Crystal, Space group, System, Functional, Remark, Result
wurtzite GaN, P63mc, "B on Ga's site next to interstitial N, charge 0, spin 1/2, about Cs symmetry, nucleus: Ga with 4 N at 1.94 to 1.97 Å, 4.28 Å from the atom with the most spin, mean of 2 alike", DFT-HSE06, -, e²qQ/h for ⁶⁹Ga 5.29 MHz; electric field gradient asymmetry parameter 0.63; ∫(ρ↑ − ρ↓) dV over the atom's Voronoi cell 0.003 electrons; integrated s spin density inside the atomic PAW sphere 0.001 electrons; atomic p spin population ρ_p (PAW sphere) 0.002 electrons
beta-Ga2O3, C2/m, "P on O's site, charge 0, spin 1/2, on the O site with 3 Ga at a mean 1.91 Å, about Cs symmetry, nucleus: Ga with 5 O at 1.95 to 2.18 Å and 1 P at 2.27 Å, 2.27 Å from the atom with the most spin, mean of 2 alike", r2SCAN on HSE06 geometries, this charge is never the stable one, e²qQ/h for ⁶⁹Ga -30.8 MHz; ∫(ρ↑ − ρ↓) dV over the atom's Voronoi cell 0.015 electrons
IGZO (InGaZnO4), P2/m, "Si_Ga-Li_Zn associate, Ga and Zn ordered in rows, charge +1, spin 1/2, about C1 symmetry, nucleus: Ga with 4 O at 1.84 to 1.87 Å, 2.66 Å from the atom with the most spin", DD-PBE0 on HSE06 geometries, -, e²qQ/h for ⁶⁹Ga 8.57 MHz; ∫(ρ↑ − ρ↓) dV over the atom's Voronoi cell -0.004 electrons